Within DFT-r2SCAN, Rb2Si3Te5 (C2/m, monoclinic) is found to have a mean first-shell distance at the Si site of 2.770 Å.